Crystal & System & Theory & Remark & Result \\
\hline
vacuum-separated Hf$_{0.5}$Zr$_{0.5}$O$_2$ ($\bar{1}$11) slab containing 4 cation layers and constructed from the monoclinic structure (space group P21/c) & Hf and Zr in alternate planes, bare & r2SCAN+rVV10 & this method missed its lab check & change from the bulk in the spacing between cation layers 1 and 2 (counted from the surface, mean of both faces) 0.6 %; change from the bulk in the spacing between cation layers 2 and 3 (counted from the surface, mean of both faces) 0.2 % \\
a free-standing (001) film of 6 cation layers cut from polar orthorhombic (Pca21) ZrO2 & polar axis c, with 1 H2O taken up on each face per 27 Å² cell, faces named by its polarization as cut & r2SCAN+rVV10 & not checked against measurements; the film left that phase as it relaxed, and what it became depends on the search & change from the bulk in the spacing between cation layers 1 and 2 (counted from the polarization's positive face) 2.3 %; change from the bulk in the spacing between cation layers 2 and 3 (counted from the polarization's positive face) 4.2 %; change from the bulk in the spacing between cation layers 3 and 4 (counted from the polarization's positive face) 4.1 %; change from the bulk in the spacing between cation layers 4 and 5 (counted from the polarization's positive face) 4.0 %; change from the bulk in the spacing between cation layers 5 and 6 (counted from the polarization's positive face) 2.8 % \\
a free-standing (011) film of 8 cation layers cut from polar orthorhombic (Pca21) HfO2 & polar axis c, with 1 × (O replaced by NH) on each face per 37 Å² cell & r2SCAN+rVV10 & not checked against measurements; it may have no barrier to the lower form; only metastable & change from the bulk in the spacing between cation layers 1 and 2 (counted from the polarization's positive face) -22.1 %; change from the bulk in the spacing between cation layers 2 and 3 (counted from the polarization's positive face) 12.1 %; change from the bulk in the spacing between cation layers 3 and 4 (counted from the polarization's positive face) -2.6 %; change from the bulk in the spacing between cation layers 4 and 5 (counted from the polarization's positive face) 12.7 %; change from the bulk in the spacing between cation layers 5 and 6 (counted from the polarization's positive face) -13.0 %; change from the bulk in the spacing between cation layers 6 and 7 (counted from the polarization's positive face) 8.3 % \\